Crystal  Symmetry  Method  Nearest-neighbour Al–S distance [Å]  Nearest-neighbour Cu–S distance [Å]  Nearest-neighbour Al–Se distance [Å]
Cu2AlSeS2  Cc  DFT (r2SCAN)  2.25  2.25  2.41